Computed values

## Cu7Pt (space group Fm-3m)
r2SCAN results
K_0: 178 GPa